| formula | symmetry | case | functional | computed largest eigenvalue gap in the neighborhood of the Fermi level [eV] | computed ε(lowest unoccupied) − ε(highest occupied) [eV] | net spin magnetization integrated over the cell [Bohr magnetons] |
|---|---|---|---|---|---|---|
| CuCoNiO₄ | Imma | Cl(O) defect (next to 1 Co, 1 Cu and 2 Ni), 1 of 16 replaced | HSE06 hybrid DFT | 0.205 | 0.000 | 1 |